First-principles data

Task: estimate the transition-state theory with Eckart tunneling on ωB97M-V//ωB97X-D3(BJ) result for the homogeneous gas-phase silylation step TiF4 + SiH4 → Ti(SiH3)F3 + HF (remark: not checked against measurements).
Answer: log10 of the reaction probability per collision (100 °C, high-pressure limit) -32.7, log10 of the reaction probability per collision (200 °C, high-pressure limit) -26.4, log10 of the reaction probability per collision (300 °C, high-pressure limit) -22.3 and log10 of the reaction probability per collision (400 °C, high-pressure limit) -19.3

Task: estimate the transition-state theory with Eckart tunneling on ωB97M-V//ωB97X-D3(BJ) result for the gas-phase protolysis Mo(N(CH3)2)4 + HCl → Mo(N(CH3)2)3Cl + HN(CH3)2 (remark: this method missed its lab check on rates; overstated, as the saddle lies below the reactants).
Answer: log10 of the reaction probability per collision (100 °C, high-pressure limit) -1.6, log10 of the reaction probability per collision (200 °C, high-pressure limit) -1.8, log10 of the reaction probability per collision (300 °C, high-pressure limit) -1.9 and log10 of the reaction probability per collision (400 °C, high-pressure limit) -2.0